{"formula": "a-Al₂O₃ with a surface OH coverage of 7.2 per nm²", "case": "reaction SiMe2Cl2 → SiMe2Cl* + Cl* (SiMe2Cl2 = dichlorodimethylsilane), at a gas pressure of 10 Pa, in a 1.11 nm² simulation cell", "xc": "transition-state theory on HSE06-D3(BJ)//r2SCAN+rVV10", "remark": "r2SCAN+rVV10 missed its lab check on sticking probabilities; a lower path may exist; one patch of a glass that a learned potential made; the slab has a lower form; with estimated vibrations", "log10(k/s⁻¹) from the adsorbed state at 250 °C": 1.6}
{"formula": "a-Si₃N₄ slab terminated by NH₂ (4.3 nm⁻²) and NH (4.3 nm⁻²)", "case": "reaction N-H* + Hf(MeCp)2Me(OMe) → N-Hf(MeCp)2Me* + MeOH (Hf(MeCp)2Me(OMe) = methoxo(methyl)bis(methylcyclopentadienyl)hafnium) at a full inhibitor layer of acetic acid (bound by AcOH + NH2* → C2H3O2* + NH3; 4.3 per nm²), less one molecule per cell,, at a gas pressure of 10 Pa, in a 1.16 nm² simulation cell", "xc": "transition-state theory on optB88-vdW//r2SCAN+rVV10", "remark": "not checked against measurements; a spectator ligand has slipped on or left its metal; its edge-sharing tetrahedra may be unusually reactive; one patch of a glass that a learned potential made; the slab has a lower form; with estimated vibrations", "log10(k/s⁻¹) from the adsorbed state at 250 °C": -13.3}
{"formula": "a-SiO₂ with a surface OH coverage of 4.1 per nm²", "case": "reaction O-[C4H12NSi]* + Hf(OiPr)4 → O-Hf(OiPr)3* + [C4H12NSi]OiPr (Hf(OiPr)4 = tetraisopropoxohafnium) at a full inhibitor layer of bis(dimethylamino)dimethylsilane (bound by SiMe2(NMe2)2 + H* → SiC4H12N* + C2H7N; 2.1 per nm²), at a gas pressure of 10 Pa, in a 1.45 nm² simulation cell", "xc": "transition-state theory on optB88-vdW//r2SCAN+rVV10", "remark": "not checked against measurements; an unconfirmed saddle; one patch of a glass that a learned potential made; the slab has a lower form; with estimated vibrations", "log10(k/s⁻¹) from the adsorbed state at 250 °C": -3.7}
{"formula": "bare W(110) surface", "case": "reaction MoCl5 → MoCl5* (between the inhibitors) at a full inhibitor layer of 1-hexene (bound by BuCHCH2 → C6H11* + ½ H2; 3.4 per nm²), at a gas pressure of 10 Pa, in a 1.48 nm² simulation cell", "xc": "transition-state theory on rev-vdW-DF2//r2SCAN+rVV10", "remark": "not checked against measurements; from a constrained structure, not a true saddle; the adsorbed precursor is ionized, so this holds only at about one per cell; the inhibitors move aside, over an unknown barrier; the top may be a constrained point on the way into the layer; with estimated vibrations", "log10(k/s⁻¹) from the adsorbed state at 400 °C": 5.5}